Simulation summary

crystal	symmetry	method	remark	mixing energy relative to Sr4ZnAu and Ba4ZnAu in the P4/mmm structure [meV/atom]
Ba3SrZnAu	Pmm2	AM05	doubtful: it includes the strain energy of another functional's geometry	-1.546